First-principles data

r²SCAN gives InGa2P3 (I-4m2) (+1.5% biaxial strain in the (001) plane) a perpendicular strain ε_⊥ along the (001) normal of -1.421 %. r²SCAN gives As2 Cr3 O2 Sr2 (I-4m2) (-1% biaxial strain parallel to (001)) a perpendicular strain ε_⊥ along the (001) normal of 1.273 %. r²SCAN predicts that T′-La2CuO4 (I4/mmm) (+1% biaxial strain in the (001) plane) has a perpendicular strain ε_⊥ along the (001) normal of -0.642 %. r²SCAN predicts that Ni2Cu2Al (I4/mmm) (+1% biaxial strain in the (001) plane) has a perpendicular strain ε_⊥ along the (001) normal of -1.642 %. r²SCAN gives Al2 C1 O1 (P-4m2) (+1.5% biaxial strain parallel to (001)) a perpendicular strain ε_⊥ along the (001) normal of -2.146 %. r²SCAN predicts that Al5PSb4 (I-4) (+2.4% biaxial strain in the (001) plane) has a perpendicular strain ε_⊥ along the (001) normal of -2.327 %. r²SCAN gives CaZnGa2Al (I-4m2) (+1.5% biaxial strain in the (001) plane) a perpendicular strain ε_⊥ along the (001) normal of -0.634 %. r²SCAN predicts that ZnAlBO4 (I-4) (-0.8% biaxial strain in the (001) plane) has a perpendicular strain ε_⊥ along the (001) normal of 1.052 %. r²SCAN gives Be1 Ge1 N2 (I-42d) (+0.8% biaxial strain parallel to (001)) a perpendicular strain ε_⊥ along the (001) normal of -0.631 %. r²SCAN predicts that ordered AlAs0.4Sb0.6 (I-4m2) (+1% biaxial strain parallel to (001)) has a perpendicular strain ε_⊥ along the (001) normal of -0.962 %. r²SCAN predicts that Ag2 Pb1 S4 Zn1 (I-4) (-1% biaxial strain parallel to (001)) has a perpendicular strain ε_⊥ along the (001) normal of 1.516 %. r²SCAN predicts that Ba6 Ga1 In1 O10 (I-42m) (-1.5% biaxial strain parallel to (001)) has a perpendicular strain ε_⊥ along the (001) normal of 1.295 %. r²SCAN gives In1 Nb5 (P4/mmm) (+1.2% biaxial strain parallel to (001)) a perpendicular strain ε_⊥ along the (001) normal of -1.153 %. r²SCAN gives Ge1 O4 Zr1 (I4_1/a) (+1.5% biaxial strain parallel to (001)) a perpendicular strain ε_⊥ along the (001) normal of -1.264 %. r²SCAN gives Co2 Fe1 Ru1 Sc2 Zr2 (I4mm) (+1.2% biaxial strain parallel to (001)) a perpendicular strain ε_⊥ along the (001) normal of -0.619 %. r²SCAN gives Al3 Mn1 Rh2 (P4/mmm) (+0.75% biaxial strain parallel to (001)) a perpendicular strain ε_⊥ along the (001) normal of -0.805 %. r²SCAN predicts that θ-MnN (+2.4% biaxial strain parallel to (001)) has a perpendicular strain ε_⊥ along the (001) normal of -1.109 %. r²SCAN gives MgCu2HfTe4 (I-42m) (-3% biaxial strain in the (001) plane) a perpendicular strain ε_⊥ along the (001) normal of 3.804 %. r²SCAN predicts that Fe1 Ge3 La1 (I4mm) (-1.5% biaxial strain parallel to (001)) has a perpendicular strain ε_⊥ along the (001) normal of 1.148 %. HSE gives Ag2 Cd1 Ge1 S4 (I-4) (+2.25% biaxial strain parallel to (001)) a perpendicular strain ε_⊥ along the (001) normal of -3.217 %. GGA-PBEsol gives Ge2 S3 Se1 Sn2 (Cm) (-2% biaxial strain parallel to (001)) a perpendicular strain ε_⊥ along the (001) normal of 1.613 %. r²SCAN predicts that Pd2AuZn3 (P4/mmm) (+0.5% biaxial strain in the (001) plane) has a perpendicular strain ε_⊥ along the (001) normal of -0.776 %. r²SCAN gives Ag1 In3 Sb2 Te2 (P-4m2) (+2% biaxial strain parallel to (001)) a perpendicular strain ε_⊥ along the (001) normal of -2.442 %. r²SCAN predicts that Hf2GaBi3 (P-4m2) (-1.5% biaxial strain in the (001) plane) has a perpendicular strain ε_⊥ along the (001) normal of 0.906 %.